Computed values

the gas-phase ligand exchange Ir(acac)(CO)2 + Al(CH3)2Cl → IrCl(CO)2 + Al(acac)(CH3)2 (acac: acetylacetonate) was studied in transition-state theory with Eckart tunneling on ωB97M-V//ωB97X-D3(BJ) (remark: not checked against measurements; overstated, as the saddle lies below the reactants), where its log10 per-collision reaction probability (HPL, 100 °C) equals -0.1, its log10 per-collision reaction probability (HPL, 200 °C) equals -1.0, its log10 per-collision reaction probability (HPL, 300 °C) equals -1.9 and its log10 per-collision reaction probability (HPL, 400 °C) equals -2.5.